Computed values

- tetragonal Pd4Au4Bi in I4/mmm: r2SCAN N(EF) with SOC 0.36 per eV per atom
- monoclinic LiFe2I6 in C2/c: r2SCAN+U+rVV10 maximum local spin magnetic moment μ_spin within a sphere 3.71 Bohr magnetons, mean spin-splitting energy over the uppermost 1 eV of the occupied bands 0.027 eV, mean spin-splitting energy over the first 1 eV of the unoccupied bands 0.021 eV, energy of the most stable non-altermagnetic spin configuration with respect to the most stable altermagnetic one 1.8 meV per magnetic atom
- triclinic RbPt(SO4)2 in P-1: r2SCAN valence-band separation Ev1 − Ev2 within the VBM spin channel 0.12 eV
- rhombohedral Nb2GaC in R-3m: r2SCAN formation enthalpy -0.5 eV atom⁻¹
- monoclinic CsTlI4 in P2_1/c: r2SCAN + spin-orbit coupling r2SCAN+SOC band gap 1.27 eV
- C4H14Cl2N2O in C2/c: r2SCAN+rVV10 hole effective mass mh* at 20° from [100] 8.2 mₑ, hole effective mass along [010] 21 mₑ, mh at 20° to the (001) plane normal 27 mₑ
- orthorhombic Y3Pd5 in Cmcm: r2SCAN N(EF) 0.35 per eV per atom
- tetragonal MgNi4Sn6 in I-42m: r2SCAN atomic volume 19 Å³ per atom
- SrMg4Sn3 in P4/mmm: r2SCAN resistivity–mean free path product along the worst axis 118 ×10⁻¹⁶ Ω m²
- hexagonal Ca3ZnIn3Ge2 in P-62m: r2SCAN shear modulus of elasticity 33.6 GPa, elastic modulus 83.3 GPa, Poisson ratio (ν) 0.24, theoretical density 5.28 g cm⁻³, bulk modulus 53.1 GPa, elastic anisotropy index Aᵁ 0.13
- C11H23N3OS2 in P-1: r2SCAN r2SCAN band gap before spin-orbit correction 3.14 eV
- triclinic Sr4BiPt4O11 in P-1: r2SCAN shifted to the HSE06 gap long-wavelength refractive index 2.81, optical dielectric constant 7.88, n at 589 nm 2.56, Δn(λ → ∞) 0.339, birefringence at a wavelength of 589 nm 0.583, direct absorption onset at α = 1 μm⁻¹ 0.84 eV
- C16H15Cl2NO2S in P-1: r2SCAN+rVV10 number of 2p electrons per carbon atom in filled states 2.9, band center ε_2p − E_VBM of occupied C states -4.32 eV, number of 1s electrons per hydrogen atom in filled states 0.7, band center ε_1s − E_VBM of occupied H states -5.25 eV, number of 2p electrons per oxygen atom in filled states 4.8, band center ε_2p − E_VBM of occupied O states -3.44 eV
- triclinic BaSrYWO6 in P-1: r2SCAN+U CBM effective mass 1.00 mₑ
- Rb2Mg3GeP4 in C222: r2SCAN+rVV10 number of 4p electrons per rubidium atom in filled states 6.0, band center ε_4p − E_VBM of occupied Rb states -11.26 eV, number of 4s electrons per germanium atom in filled states 1.3, band center ε_4s − E_VBM of occupied Ge states -9.40 eV, number of 4p electrons per germanium atom in filled states 2.6, number of 3p electrons per phosphorus atom in filled states 4.5
- tetragonal Y5Pd2Au in I4/mcm: r2SCAN net magnetization 0.1 μB per atom